First-principles data

| Compound | Case | Functional | Remark | Result |
|---|---|---|---|---|
| CH<sub>2</sub> on the (111) surface of iridium precovered with 2.9 CH<sub>2</sub>CHCH<sub>2</sub> species per nm² | supercell area of 1.03 nm² | r2SCAN+rVV10//rev-vdW-DF2 | the same calculation in rev-vdW-DF2 missed its lab check on clean surfaces | formation energy (against CH4(g) and H2(g)) 0.67 eV |
| adsorbed CH<sub>2</sub>CH on Si/Ti-terminated Ti<sub>5</sub>Si<sub>3</sub>(0001) | - | r2SCAN+rVV10//rev-vdW-DF2 | the same calculation in rev-vdW-DF2 missed its lab check; run without spin, with rev-vdW-DF2's change with spin added; the program warned about an electronic state; some starts fell apart, so it may be short-lived | formation energy (against CH4(g) and H2(g)) 0.84 eV |
| Ge on Si's site near the interface of SiO2 on Si0.75Ge0.25(110) strained to Si | 2.0 Å into the amorphous SiO2 from interface 1, at a site bonded to 4 O, Fermi level at the VBM of Si0.75Ge0.25, against Ge and Si | DFT-HSE06 | one site in one model; not checked against measurements | formation energy (charge 0) 3.52 eV |
| surface-bound CHCHCHC on aluminum-terminated Ni<sub>2</sub>Al<sub>3</sub>(10-11) | - | RPBE//rev-vdW-DF2 | the same calculation in rev-vdW-DF2 missed its lab check | formation energy (against CH4(g) and H2(g)) 4.87 eV |